Calculated properties

When LiPd5PtCd [P4/mmm] is calculated with PET-OMat-S (machine-learned potential), the alloy formation enthalpy from the P4/mmm parent compounds LiPt₆Cd and LiPd₆Cd is -16.73 meV/atom.

When substitutional Bi on the Si site (Bi_Si) in CaF2-type nickel disilicide (dopant: Bi, 12.5%) is calculated with PBE, the length of lattice vector a is 5.660 Å, the mean distance between the dopant and its 4 nearest neighbours is 2.603 Å and the change in cell volume per atom is 12.00 %.

When a neutral interstitial H atom (Hᵢ) in Li₂ClBr [P4/mmm, no. 123] (32-atom supercell) is calculated with PBE, the largest displacement of a host atom is 0.396 Å.

When the (010) surface of Fe₂Ni₃Al₅ [C2/m, no. 12] (thickness t = 5.9 Å) is calculated with PET-OMat-S (machine-learned potential), the surface energy σ is 1.84 J m-2.

We ran PBEsol on the (112̄0) surface of InScSe₃ [P6₃/mmc, no. 194] (thickness t = 4.3 Å) and found that its electron affinity (EA) is 4.17 eV.

We ran PBE on Na₂LiTlTe₃ [P4/mmm, no. 123] (remark: doubtful) and found that its density of states N(E) averaged over approximately EF ± 0.4 eV is 0.453 states/eV per atom.

When the (11-20) surface of CdZn2Se3 [P3m1] (6.1 Å film) is calculated with LDA, the avg. NN distance rNN is 2.399 Å, the distance between the top and bottom atomic planes of the slab is 4.641 Å and the smallest interatomic separation is 2.348 Å.

We ran PBE on the (11-20) surface of TaPbS2 [P63/mmc] (5.1 Å film) and found that its electron work function is 4.19 eV.

We ran RPBE on substitutional P on the C site (P_C) (site 6 of 6) in MoSi₅C₆ [Cm, no. 8] (1-in-18 replacement) and found that its density of states N(E) averaged over approximately EF ± 0.4 eV is 0.150 states/eV per atom.

When the (0001) surface of PtAu₂Cu₉ [P3̄m1, no. 164] (thickness t = 12.8 Å) is calculated with PBEsol, the electron work function is 5.11 eV.

When the (110) surface of HfCo2Si [P4/mmm] (3.9 Å film) is calculated with PBE, the density of states N(E) averaged over approximately EF ± 0.2 eV is 1.230 states/eV per atom.

When InAlSb₂ [R3m, no. 160] is calculated with SCAN (remark: doubtful: it includes the strain energy of another functional's geometry), the formation enthalpy is -0.17 eV per atom.

We ran HSE06 on a neutral Sn-on-Te antisite defect (Sn_Te) in a sheet of SnPtTeSSe₂ (36-atom supercell) (remark: doubtful) and found that its IP is 5.43 eV.

We ran r2SCAN+rVV10 on SnSi₂O₆ [C2, no. 5] and found that its calculated largest energy gap near the Fermi level is 3.770 eV and its calculated E_gap (HOMO-LUMO) is 3.770 eV.

We ran WC on LiBiCl₆ [R3̄, no. 148] and found that its calculated largest energy gap near the Fermi level is 4.234 eV and its calculated E_gap (HOMO-LUMO) is 0.752 eV.

We ran PET-OMat-S (machine-learned potential) on Sb substituting for Zn (next to 1 Se and 3 Te) in Zn2SeTe [R3m] (1 in 14) and found that its substitution energy E_sub is 2.41 eV.

We ran PBEsol on nickel cobalt sulfide [I4₁/amd, no. 141] and found that its length of lattice vector a is 6.499 Å and its c-axis lattice parameter is 9.207 Å.

When substitutional Hf on the Zr site (Hf_Zr) in Zr₄Co₇Si₆ [Im3̄m, no. 229] (1-in-8 replacement) is calculated with r²SCAN, the length of lattice vector a is 7.686 Å, the mean distance between the dopant and its 12 nearest neighbours is 2.739 Å and the change in cell volume per atom is -0.282 %.

When copper(I) oxide [P4₂/nnm, no. 134] (+0.8% biaxial strain in the (001) plane) is calculated with PBEsol, the length of lattice vector a is 4.283 Å and the c-axis lattice parameter is 4.142 Å.

We ran PET-OMat-S+D3(BJ) (machine-learned potential) on a two-dimensional crystal of InGaS₂ [P6₃mc, no. 186] (2 ML) and found that its energy of cleavage is 0.31 J m-2.

When RhCo₂ [P3̄m1, no. 164] is calculated with PBEsol, the formation enthalpy is 0.07 eV per atom.

When ε-Au₃In is calculated with PBEsol+D3(BJ) (remark: doubtful: it includes the strain energy of another functional's geometry), the formation enthalpy is -0.15 eV per atom.

When the (0001) surface of hcp rhodium metal [P6₃/mmc, no. 194] (thickness t = 10.8 Å) is calculated with PBE, the density of states N(E) averaged over approximately EF ± 0.2 eV is 1.675 states/eV per atom.

We ran r²SCAN on InAlNSb [P3m1, no. 156] and found that its density of states N(E) averaged over approximately EF ± 0.2 eV is 0.207 states/eV per atom.